Simulation summary

We ran r2SCAN+rVV10 on rescaled r2SCAN geometries on Ar trapped at a vacancy of Al in tetragonal Ru2Al3 in I4/mmm, No. 139 (the lowest of the inequivalent Al sites, Ar next to 5 Ru and 9 Al, including the vacancy's formation, Ar taken from Ar gas, removed Al referred to the pure element) (remark: not checked against measurements) and found that its solution energy (without zero-point energy) is 8.82 eV and its solution energy (with zero-point energy from r2SCAN) is 8.85 eV.

We ran r2SCAN ΔSCF on HSE06 geometries on an O atom (bonded to 4 Hf at 2.08 to 2.29 Å; 2.5 Å from the defect's centre; 2.5 Å into the monoclinic HfO2 from the interface) at an O vacancy (charge 0; 3.4 Å into the monoclinic HfO2 from the interface) in a stack of m-HfO2(001)/a-SiO2 heterostructure (remark: atoms' shifts narrowly missed their lab check; one small model of the interface) and found that its core-level O 1s binding-energy shift (relative to the same atom without the defect) is 0.07 eV.

When polar orthorhombic (Pca21) HfO2 with Li on 6.25% of the cation sites and compensating vacancies on 4.69% of the O sites (stress-free, one quasi-random Hf30Li2O61 cell, uniform polarization reversal with oxygen crossing the cation planes, through Pbcm) is calculated with HSE06 on r2SCAN+rVV10 geometries (remark: not checked against measurements), the switching barrier is 194.7 meV per formula unit.

When the WSi2(103) surface Si vacancy (C11b, Si/W-terminated) (ideal cut) is calculated with r2SCAN + transition-state theory with r2SCAN vibrations (remark: this method missed its lab check on pure metals' adatoms; this ideal face wouldn't be stable in equilibrium), the log10 of the defect's own diffusion coefficient in cm²/s at 300 °C (along [010]) is -9.3.